Simulation summary

Task: estimate the HSEsol result for LaSc3C3 in R3c, no. 161.
Answer: total magnetic moment per atom 0.00 μB per atom

Q: What does PBEsol give for LiPt5Cu2Zn2H2 in P4/mmm, no. 123?
A: The total magnetic moment per atom is 0.00 μB per atom.